Calculations on tetragonal Ga4SiSe4 (I-4) with HSE06 yield a mean atomic volume of 24.6 Å^3/atom.
With AMSET (on r²SCAN's bands), we obtain for monoclinic SrCa2GeS4 (Cm) (wavelength: 580, thickness: 500, diameter: 5, bias: 0, gap: HSE06, bands: semilocal) a μ_n (photodiode) of 94.5 cm² V⁻¹ s⁻¹ and a photodiode hole mobility μ_h of 87.9 cm² V⁻¹ s⁻¹.